First-principles data

We ran one-shot HSE06 on r²SCAN+rVV10 orbitals and geometries on a vacuum-separated ZrO2 (100) slab containing 8 cation planes and constructed from the non-centrosymmetric orthorhombic structure (space group Pca2_1) (polar axis c, with 2 H2O taken up on each face per 26 Å² cell) (remark: not checked against measurements; sensitive to the arrangement of H; the k-mesh can miss a band edge) and found that its ionisation energy (mean of both faces) is 7.12 eV, its electron affinity (mean of both faces) is 1.40 eV and its calculated band gap (counting any surface states) is 5.7 eV. When a vacuum-separated HfO2 (111) slab containing 5 cation planes and constructed from the non-centrosymmetric orthorhombic structure (space group Pca2_1) (polar axis c, with 1 H2O taken up on each face and 1 × (H⁺ taken off on the positive face and H⁺ added on the negative face) per 45 Å² cell) is calculated with r²SCAN+rVV10 (remark: not checked against measurements; sensitive to the arrangement of H; the k-mesh can miss a band edge), the ionisation energy (polarization's positive face) is 6.52 eV, the ionisation energy (polarization's negative face) is 5.88 eV, the electron affinity (polarization's positive face) is 2.08 eV, the electron affinity (polarization's negative face) is 1.44 eV and the calculated band gap (counting any surface states) is 4.4 eV.